Hf₃V₂S₂Se₈ (P3m1), +1.6% [11̄00] uniaxial strain; PBE+D3(BJ); D(E) averaged from about 0.4 eV below to about 0.4 eV above EF: 0.401 states/eV per atom; spin polarisation near the Fermi level: 63.91 %; maximum atom-resolved spin moment: 1.269 μ_B; E_strained − E_unstrained: 1.637 meV atom⁻¹; uniaxial tensile stress (negative in compression): 1.540 GPa
Y2ScAlN4 (R3m); LDA (remark: doubtful: the gap is so narrow that the bands may be crossed or inverted); theoretical minimum direct band gap: 1.036 eV